According to N12, orthorhombic Cl4 F1 H3 K2 V2 (space group Fmmm, no. 69) has a magnetic moment of 0.3 μ_B/atom.